Calculated properties

a free-standing (-111) film of 6 cation layers cut from monoclinic (P21/c) HfO2 (bare, doped with 2 Sc for Hf and 1 O vacancy per 44 Å² cell, dopants in the outermost cation layer) was studied in r2SCAN on r2SCAN+rVV10 geometries (remark: the same calculation in r2SCAN+rVV10 missed its lab check), where its segregation energy from the film's middle (negative if favorable) equals -0.723 eV per Sc.